Calculated properties

Compound & Space group & Functional & Remark & Magnetic moment per atom [Bohr magnetons per atom] \\
\hline
KBa₂BiI₂ & P3̄m1, No. 164 & r2SCANh & - & 0.00 \\
PrErO₃ & Pnma, No. 62 & r²SCAN & 4f moments left out & 0.00 \\
HfOTe & P4/nmm, No. 129 & r²SCAN & - & 0.00 \\
Ag7PdF4 & P2/m & r²SCAN & - & 0.00 \\
W₂AlB₂ & P4₂/nmc, No. 137 & r²SCAN & - & 0.00 \\
SeO₂ & Ama2, No. 40 & r2SCAN+rVV10 & - & 0.00 \\
Na₂ZnGeO₄ & Pc, No. 7 & r²SCAN & - & 0.00 \\
Sc₄Hf₄Ge₇Se₂₁ & P3, No. 143 & r2SCAN+D4 & - & 0.00 \\
Fe15Pd44P & P4/m & r²SCAN & - & 1.10 \\
CuGe₂BP₄ & I4̄, No. 82 & r2SCAN+rVV10 & - & 0.00 \\
MnHfO₃ & R3̄, No. 148 & r²SCAN & - & 0.00 \\
Ag₂MgGeO₄ & Pc, No. 7 & r²SCAN & - & 0.00 \\
K₃Au₂In₅ & Ibam, No. 72 & r²SCAN & - & 0.00 \\
Th3Ni3Sb4 & P-4m2 & r²SCAN & - & 0.00 \\
BaTaO₂N & Cmcm, No. 63 & r2SCAN+rVV10 & - & 0.00 \\
PdGaSn & F4̄3m, No. 216 & GGA-PBEsol & - & 0.00 \\
Hf3Se2S4 & C2/m & r²SCAN & - & 0.00 \\
HfTe & R3̄m, No. 166 & r2SCAN+rVV10 & - & 0.00 \\
Mg₂ScO₂(BO₃) & P2/m, No. 10 & r²SCAN & - & 0.00 \\
In₃Ir(BO₃)₄ & P1̄, No. 2 & r²SCAN & - & 0.00 \\
InGaN₂ & Pmc2₁, No. 26 & r²SCAN & - & 0.00 \\
calcite-type ScBO₃ & - & GGA-PBEsol & - & 0.00 \\
Na3W7N12 & P-31m & r²SCAN & - & 0.00 \\
Ca₆Sc₁₅Th₂HfO₃₂ & Pm, No. 6 & r²SCAN & - & 0.00 \\
LaAl₃Te₆ & P4/ncc, No. 130 & r2SCAN+rVV10 & - & 0.00 \\
Ba₅Bi₇O₁₈ & P1, No. 1 & r²SCAN & - & 0.00 \\
Bi₅Te₆ & Cm, No. 8 & r2SCAN+rVV10 & - & 0.00 \\
NbMoSe & P4/nmm & rev-vdW-DF2 & - & 0.00 \\
CdP6ON10 & C2/m & r2SCAN+rVV10 & - & 0.00 \\
CoSb₃ & Pnnm, No. 58 & r²SCAN & - & 0.00 \\
Sm₃Ru₂Ge₄ & C2/m, No. 12 & r²SCAN & 4f moments left out & 0.00 \\
Cu2HfI6 & P-3 & r2SCAN+D4 & - & 0.00 \\